Calculated properties

W2TiC3 (R3m) / PBEsol / minimum eigenvalue of the electron-phonon resistivity tensor ρ_e-ph at 300 K: 23.02 μΩ cm / resistivity anisotropy ρ_max/ρ_min: 3.22 / electrical resistivity of a square nanowire 8 nm wide at 300 K: 62.5 μΩ cm